r2SCAN-D4//ωB97X-D3(BJ) gives the gas-phase dissociation HfEtCl2 → HfEtCl + Cl (remark: not checked against measurements; the spin-orbit correction may lower a closed shell slightly too much) a bond dissociation energy at 0 K of 5.44 eV. transition-state theory on r2SCAN+rVV10 predicts that the reaction O-H* + HfCpCl3 → O-Hf(C5H5)Cl2* + HCl (HfCpCl3 = trichloro(cyclopentadienyl)hafnium) at a full inhibitor layer of bis(dimethylamino)dimethylsilane (bound by SiMe2(NMe2)2 + H* → SiC4H12N* + C2H7N; 1.7 per nm²) on amorphous HfO2 with 6.7×10¹⁴ OH/cm² (1.19 nm² supercell, gas pressure 10 Pa) (remark: not checked against measurements; from a constrained structure, not a true saddle; one patch of a glass that a learned potential made; with estimated vibrations) has a Arrhenius activation energy of the reaction from the adsorbed state (250 °C) of 0.12 eV, a log10 of the prefactor of the reaction from the adsorbed state in s⁻¹ (250 °C) of 11.1, a log10 of the rate constant of the reaction from the adsorbed state in s⁻¹ (250 °C) of 9.9 and a log10 of the reaction probability per collision (250 °C) of -11.2. rev-vdW-DF2//r2SCAN+rVV10 predicts that the etch step (*O)Si(OH)3 + H2O(g) + NH3(g) → *OH + NH3(g) + Si(OH)4(g) (H2O breaking the last Si-O back bond, with NH3 as the proton's relay; once the site has reacted with 1 H2O) on α-quartz SiO2(0001) with a silanol number of 9.7 OH/nm² (all geminal) (simulation cell of 1.44 nm²) (remark: not checked against measurements) has a co-adsorption energy of both molecules before reaction (negative if bound) of -1.27 eV. a collision-limit estimate on PBE0-D3(BJ) predicts that the gas-phase reaction WCl4(OiPr)2 → WCl4(OiPr) + OiPr (remark: not checked against measurements) has a log10 of an upper bound on the high-pressure rate constant in s⁻¹ (200 °C) of -9.4, a log10 of an upper bound on the high-pressure rate constant in s⁻¹ (300 °C) of -4.1 and a log10 of an upper bound on the high-pressure rate constant in s⁻¹ (400 °C) of -0.3.